First-principles data

VZn3Ga3 in R-3m, #166, neutral zinc on the vanadium site (Zn_V), 28-atom host supercell, chemical potentials taken from the elemental phases / PET-OMat-S (machine-learned potential) / E_form: 2.4 eV
NbPd9Ag2 in P4/mmm, Cd substituting for Ag, 1 in 4 / r2SCAN meta-GGA / substitutional energy: -1.0 eV
Hf4InC2Sb in P-6m2, (11-20) surface, 8.3 Å film / HSEsol (remark: doubtful) / density of states within about 0.2 eV of the Fermi energy: 0.392 states/eV per atom
PdCuP2O7 in C2, neutral O vacancy (site 4 of 4), 33-atom cell / vdW-DF-cx (remark: not the ground state) / density of states within about 0.4 eV of the Fermi energy: 0.390 states/eV per atom / net spin magnetisation per cell: 0.002 Bohr magnetons / largest on-site spin moment: 0.001 Bohr magnetons
TaW2MoP4 in P3m1, #156, zirconium atom occupying a tungsten lattice site (ZrW) (site 1 of 2), 1-in-8 replacement / r2SCAN+SOC / density of states within about 0.4 eV of the Fermi energy: 0.377 states/eV per atom
MgPd2Ga in P4/mmm, neutral Ga-on-Mg antisite, 32-atom cell / DFT (PBEsol) / density of states within about 0.4 eV of the Fermi energy: 0.402 states/eV per atom
Fe2CoGaC in P2/m, Hg substituting for Ga, 1 in 6 / r2SCAN meta-GGA / lattice parameter a: 3.806 Å / lattice parameter b: 3.805 Å / cell parameter along the c axis: 3.800 Å / avg. dopant–NN distance (12 neighbors): 2.770 Å / ΔV/V (per-atom volumes): 1.522 %
SnGeCSi5 in P222, #16 / r2SCAN meta-GGA / mean interatomic distance between carbon and its 4 nearest neighbouring atoms: 2.027 Å
Cs2MnSnTe4 in Fddd, (001) surface, 19.0 Å film / HISS / total magnetic moment per atom: 0.6 Bohr magnetons per atom
CoAl3 in P-3m1, #164, neutral aluminum-site vacancy (VAl) (12-fold site), supercell of 36 atoms, under aluminum-rich conditions / r2SCAN+rVV10 / E_form: 0.8 eV
ZrPdSi in P-62m, (10-10) surface, 5.7 Å film / PBEsol+DMFT / theoretical VBM–CBM gap: 0.0 eV
Ba2FeCu3Ga10 in Cm, #8 / DFT (PBEsol) / density ρ: 6.970 g/cm^3 / mean nearest-neighbour (NN) spacing: 2.511 Å / lattice parameter a: 10.84 Å / lattice parameter b: 7.035 Å / cell parameter along the c axis: 8.216 Å / conventional-cell β: 112.1 °
TiS2 in I41/amd, #141, phosphorus atom occupying a sulfur lattice site (PS), 1-in-32 replacement / HSE06 hybrid DFT (remark: doubtful: the cell isn't fully relaxed) / theoretical energy gap between occupied and unoccupied states: 0.000 eV
IrPtTe6 in R-3, #148 / DFT (PBEsol) (remark: without LO-TO splitting) / maximum zone-center phonon frequency (no LO-TO splitting): 192 1/cm
Mg2LaY2 in Cmcm, (001) surface, 8.2 Å film / HSE06 hybrid DFT / theoretical VBM–CBM gap: 0.0 eV
In6P5Sb in P3m1, #156, neutral phosphorus-site vacancy (VP) (site 3 of 5), 36-atom supercell / r2SCAN meta-GGA / theoretical energy gap between occupied and unoccupied states: 0.000 eV